Simulation summary

Within G0W0@ωB97X-D3(BJ)//ωB97X-D3(BJ), gaseous ReO(NMe2) (name: (dimethylamido)oxorhenium) (remark: not checked against measurements) is found to have a binding energy of occupied level 13 counted down from the HOMO, degenerate levels counted once of 14.3 eV, a binding energy of occupied level 14 counted down from the HOMO, degenerate levels counted once of 14.9 eV, a binding energy of occupied level 15 counted down from the HOMO, degenerate levels counted once of 16.3 eV, a binding energy of occupied level 16 counted down from the HOMO, degenerate levels counted once of 16.6 eV, a binding energy of occupied level 17 counted down from the HOMO, degenerate levels counted once of 17.1 eV and a binding energy of occupied level 18 counted down from the HOMO, degenerate levels counted once of 21.1 eV.
AlSb (F-43m) with Si on 3.12% of the Sb sites (5.4×10²⁰ cm⁻³) (periodic array of neutral dopants, at the undoped r2SCAN+rVV10 lattice, no spin-orbit coupling) was studied in TASK on r2SCAN geometries (remark: not checked against measurements), where its energy of the L valley above the CBM (undoped) equals 0.373 eV, its change in L-valley energy upon doping, measured from the conduction band edge equals 0.003 eV, its Γ-valley energy relative to the conduction band minimum in the undoped host equals 0.956 eV and its doping-induced change in the conduction valley offset EΓ − Ec equals 0.004 eV.
Within PW6B95-D3(BJ)//ωB97X-D3(BJ), the gas-phase reaction SiH[N(CH3)2]3 + GeH4 → SiH2[N(CH3)2]2 + GeH3N(CH3)2 (remark: not checked against measurements) is found to have an activation enthalpy ΔH‡ at 298 K for the singlet pathway from isolated reactants of 128.2 kJ/mol.
GaAs (F-43m) with F on 3.12% of the As sites (6.9×10²⁰ cm⁻³) (ordered neutral dopants, lattice constants fixed at pristine r2SCAN values, dopant site symmetry mm2, SOC neglected) was studied in LAK on r2SCAN geometries (remark: not checked against measurements; other states lie between the host-like edges), where its calculated bandgap shift upon doping, measured between the host-like band edges equals 0.141 eV.
An O atom (bonded to 2 Ga and 2 Zn; 3.51 Å from the defect) at interstitial H (charge -1; as a hydroxyl; nearest metals Ga at 2.4 Å, Zn at 2.5 Å, In at 2.6 Å, Zn at 2.8 Å and Zn at 2.8 Å) in amorphous In-Ga-Zn oxide (In:Ga:Zn = 1:3:2) was studied in DFT-r2SCAN (remark: not checked against measurements; a learned potential made the glass; metals trap two of the electrons, and in HSE06 such forms are almost never as stable as charge +1; without the cell's charged background, about 0.2 eV higher per unit of positive charge; with the core hole its sign may differ), where its initial-state O 1s core-level binding energy shift relative to the O average in the defect-free film equals 0.27 eV and its O 1s binding energy shift in the initial-state approximation, relative to the same atom without the defect equals -0.14 eV.
Within DFT (LDA), Pca2₁ Hf0.5Zr0.5O2 with 6.25% K on cation sites, compensated by vacancies on 4.69% of O sites (σ = 0, Hf15Zr15K2O61 SQS (one configuration), monodomain, direction 1 = longest axis, direction 3 = +P defined from the fluorite structure) (remark: not checked against measurements; a more distorted form of the stress-free polar phase is lower) is found to have a d33 of -3.0 pm/V, a d31 of 0.1 pm/V, a d32 of -4.2 pm/V, a d15 of -1.4 pm/V, a d24 of 6.2 pm/V and a film piezoelectric modulus d33,f under substrate clamping, along c of -4.37 pm/V.
Within DFT-r2SCAN, Pd at an Mo site in a-Mo2C (averaged over the different sites) (remark: a learned potential made the glass) is found to have a q_Bader(Pd) of -0.53 e, a Bader region volume of the Pd atom of 15.9 Å³, a local moment on the Pd atom of 0 Bohr magnetons and a nearest-neighbor distance of Pd of 2.25 Å.
The reaction O-H* + SiMe2(OMe)2 → O-SiMe2(OMe)* + MeOH (first ligand exchange) on α-Al2O3(0001) bearing 15.3 bridging OH per nm² (hydroxylated) (simulation box cross-sectional area: 1.37 nm2) was studied in HSE06-D3(BJ)//r2SCAN+rVV10, where its calculated HOMO–LUMO gap of the thin slab before reaction (including surface states) equals 5.65 eV, its E_HOMO − E_vac of the slab before the reaction step equals -6.32 eV, its slab LUMO energy relative to vacuum before the reaction step equals -0.67 eV, its calculated E_LUMO − E_HOMO of the thin slab in the TS configuration (surface states counted) equals 5.67 eV, its calculated energy gap of the reacted thin slab including surface states once any gaseous product has left equals 5.52 eV and its top of the slab's occupied states referenced to vacuum after the step once any gaseous product has left equals -6.16 eV.